{"formula": "In2O3 (Ia-3) with Se on 4.17% of the O sites (1.9×10²¹ cm⁻³)", "case": "periodic array of neutral dopants, at the undoped r2SCAN lattice, no spin-orbit coupling", "xc": "TASK on r2SCAN geometries", "remark": "not checked against measurements", "band velocity relative to the undoped band's (corrected for the array's band folding, conduction band, at the level that one electron per dopant would reach)": 0.99, "spectral weight kept by the unfolded band (conduction band, at the level that one electron per dopant would reach) [%]": 93, "share of the band on Se (conduction band, at the level that one electron per dopant would reach) [%]": 3.1, "share of the band on the replaced atom before doping (conduction band, at the level that one electron per dopant would reach) [%]": 1.9}
{"formula": "heavily doped InP (F-43m) with 3.12% substitution of P by Sb ([Sb] = 6.1×10²⁰ cm⁻³)", "case": "regular array of uncharged dopant atoms, r2SCAN+rVV10-optimized cell of the undoped host, spin-orbit effects omitted", "xc": "r²SCAN", "remark": "not checked against measurements", "band velocity relative to the undoped band's (corrected for the array's band folding, conduction band, at the level that one electron per dopant would reach)": 1.01, "spectral weight kept by the unfolded band (conduction band, at the level that one electron per dopant would reach) [%]": 97, "share of the band on Sb (conduction band, at the level that one electron per dopant would reach) [%]": 0.9, "share of the band on the replaced atom before doping (conduction band, at the level that one electron per dopant would reach) [%]": 1.2}